Simulation summary

According to DFT (PBE), NbMo (space group Cmmm) (shear strain of +1.5% between the [010] and [100] directions) (remark: without LO-TO splitting) has a maximum zone-center phonon frequency (no LO-TO splitting) of 240 1/cm.